M-phase (P21/c) Hf0.5Zr0.5O2 (111) film with 6 layers of metal ions and vacuum on both sides, Hf and Zr in alternate planes, bare, doped with 2 N for O and 1 O vacancy per 49 Å² cell, dopants in the second cation layer
functional: r²SCAN+rVV10
remark: this method missed its lab check; includes a lasting rearrangement of the host
segregation energy from the film's middle (negative if favorable): -0.395 eV per N